Computed values

intermetallic Mg6ZnBi in Amm2 was studied in r2SCAN meta-GGA, where its volume-normalised absorption cross-section of a small spherical particle in water over 400–700 nm equals 7.6 μm²/μm³ and its volume-normalised absorption cross-section of a small spherical particle in water over 700–1350 nm equals 2.2 μm²/μm³. La8P3NSe4 in R-3m was studied in r2SCAN+rVV10, where its enthalpy of formation equals -2.04 eV/atom. Within HSE06 hybrid DFT, C12H8N2O4S2 in C2/c is found to have a calculated band gap of 3.14 eV. Within r2SCAN meta-GGA, KTl2PdF6 in P21/c is found to have a cell volume per atom of 18.0 A^3/atom. Within r2SCAN meta-GGA, Cu4La3O2P4 in I4/mmm is found to have a density of states at the Fermi level of 0.27 per eV per atom. intermetallic La4Pt2Au3 in P-3m1 was studied in r2SCAN meta-GGA, where its volume-normalised absorption cross-section of a small spherical particle in water over 400–700 nm equals 23 μm²/μm³ and its volume-normalised absorption cross-section of a small spherical particle in water over 700–1350 nm equals 5.3 μm²/μm³. Within r2SCAN meta-GGA, VRhIr4 in Cmmm is found to have an ε′(633 nm) of -15 and an ε″(633 nm) of 47. Within r2SCAN meta-GGA, B3Ca4O10Yb in Cm is found to have a mean Bader effective charge QB of Ca of 1.61 e, a mean Bader effective charge QB of Yb of 2.19 e, a mean Bader effective charge QB of B of 2.40 e and a mean Bader effective charge QB of O of -1.58 e. intermetallic TiFe2Ir in P4/mmm was studied in r2SCAN meta-GGA, where its average interband contribution to Im(ε) in the 800–2500 nm range equals 41. Within r2SCAN+U, Ba4Cu5O14PdY2 in Pmmm is found to have an electron occupation of the 4d subshell per palladium atom of 8.3, a Pd 4d-band center vs. EF (occupied states) of -3.22 eV, an electron occupation of the 2p subshell per oxygen atom of 5.1 and an O 2p-band center vs. EF (occupied states) of -2.45 eV. ScPt2Ge (scandium platinum germanide) in Cmcm was studied in r2SCAN meta-GGA, where its Sc 3d PDOS at EF (states/eV/Sc atom) equals 0.31, its Pt 5d PDOS at EF (states/eV/Pt atom) equals 0.18, its Ge 4s PDOS at EF (states/eV/Ge atom) equals 0.025 and its Ge 4p PDOS at EF (states/eV/Ge atom) equals 0.29. Within r2SCAN+rVV10 shifted to the HSE06 gap, SrSn3Te4 (strontium tin telluride) in P4/mmm is found to have a calculated optical absorption onset relative to Eg of 0.16 eV, a direct absorption onset at α = 10 μm⁻¹ of 1.04 eV, a direct contribution to the absorption coefficient at 589 nm of 100 per μm and an ideal solar conversion efficiency of a 0.5 micron thick PV cell without phonon-assisted absorption of 14.7 %. Within r2SCAN+rVV10, C10H12Ag2N2O6S8 in P21/c is found to have a shortest C–H bond length of 1.09 Å, a shortest O–N bond length of 1.25 Å, a shortest C–C distance of 1.35 Å, a shortest C–S bond length of 1.74 Å and a shortest Ag–O bond length of 2.41 Å. intermetallic VRh5In4 in P4/mmm was studied in r2SCAN meta-GGA, where its electron occupation of the 3d subshell per vanadium atom equals 3.7, its V 3d-band center vs. EF (occupied states) equals -2.41 eV, its electron occupation of the 4d subshell per rhodium atom equals 8.5, its Rh 4d-band center vs. EF (occupied states) equals -2.68 eV, its electron occupation of the 5s subshell per indium atom equals 1.0 and its In 5s-band center vs. EF (occupied states) equals -6.95 eV. Within r2SCAN meta-GGA, LaCrSi2 in Cmcm is found to have a total magnetic moment per atom of 0.00 μ_B/atom. Within r2SCAN meta-GGA, Zr3Si (zirconium silicide) in I4/mmm is found to have a bare intraband plasma frequency ħω_p of 4.23 eV, a lowest unscreened intraband plasma energy over electric-field directions of 3.52 eV, a lowest plasmon excitation energy of 16.58 eV, a negative of the ratio of the real to the imaginary part of the permittivity at 633 nm of 0.10, an opaque-surface solar absorptance α_sol of 39 % and a VLT (10 nm film) of 22 %. LuPbH in P-6m2 was studied in r2SCAN meta-GGA, where its electron occupation of the 6p subshell per lead atom equals 2.6, its Pb 6p-band center vs. EF (occupied states) equals -2.32 eV, its electron occupation of the 1s subshell per hydrogen atom equals 1.1 and its H 1s-band center vs. EF (occupied states) equals -5.47 eV. O4PoPt2 in I41/a was studied in r2SCAN meta-GGA, where its enthalpy of formation equals -0.68 eV/atom. intermetallic HfRh2Ir in P4/mmm was studied in r2SCAN meta-GGA, where its ρ × λ (worst axis) equals 8.21 ×10⁻¹⁶ Ω m². Within r2SCAN+rVV10, KAgBiCl6 (potassium silver bismuth chloride) in C2 is found to have a hole eff. mass (16° from [101]) of 11 m_0 and a mh* (∥ b) of 12 m_0. Within r2SCAN+rVV10, C5H11NO in Fdd2 is found to have an enthalpy of formation of -0.26 eV/atom. As2GeO7 in P-1 was studied in r2SCAN shifted to the HSE06 gap, where its direct absorption onset at α = 1 μm⁻¹ equals 5.47 eV, its calculated optical absorption onset relative to Eg equals 0.72 eV, its direct absorption onset at α = 10 μm⁻¹ equals 6.05 eV, its direct contribution to the absorption coefficient at 589 nm equals 0.00 per μm and its ideal solar conversion efficiency of a 0.5 micron thick PV cell without phonon-assisted absorption equals 0.0 %. Ni2Ga3 in P-3m1 was studied in r2SCAN meta-GGA, where its bulk modulus equals 144 GPa. Within r2SCAN meta-GGA, RbLiF2 (rubidium lithium fluoride) in C2/c is found to have an electron occupation of the 4p subshell per rubidium atom of 6.0, a normalized first moment of the occupied Rb 4p projected density of states about the VBM of -7.18 eV, an electron occupation of the 2p subshell per fluorine atom of 5.9 and a normalized first moment of the occupied F 2p projected density of states about the VBM of -0.61 eV.